First-principles data

Formula	Space group	Case	Theory	Largest H–ligand distance in the first coordination shell [Å]	(V − V0)/V0 [%]
C16H4Cl4N4	P-1, #2	at 4 gigapascals	HSE06+D3	1.079	-18.10